Computed values

hexagonal ZrMoS₄ (P6̄m2, No. 187) / GFN1-xTB (tight binding) (remark: doubtful: it relaxed to a cell whose proportions differ from the given one's by over 8%) / average volume per atom: 19.5 A^3/atom
InAlN2 (R3m) / DFT (PBEsol) / density: 5.468 g/cm^3 / ⟨d_NN⟩: 1.951 Å / cell length a: 3.301 Å / unit-cell parameter c: 16.39 Å / mean distance between the indium site and the 4 closest atoms: 2.117 Å
orthorhombic Ca₂OF₂ (Cmmm, No. 65), lattice parameters set to Sr₂OF₂ values / HSE06@PBE / theoretical VBM–CBM gap: 4.49 eV
orthorhombic Hf₂SnSiO₈ (Imm2, No. 44) / DFT (r2SCAN) / average volume per atom: 11.1 A^3/atom
cubic AlP, [110], [001] shear strain component = +2.25% / GW (G0W0@PBE) / theoretical VBM–CBM gap: 2.16 eV; vs experiment: unstrained AlP (F-43m): band gap 2.45 eV (300 K)
orthorhombic CdZnO₂ (Pmc2₁, No. 26), ε_biax = +1.5% in the (010) plane / PET-OMat-S (machine-learned potential) / average volume per atom: 14.7 A^3/atom
InScO3 (C2/m) / MACE-MPA-0 (machine-learned potential) (remark: without LO-TO splitting) / ω_max(Γ): 617 cm^-1
Ga₂SeS, sheet / DFT (PBEsol) (remark: doubtful) / electron affinity: 3.69 eV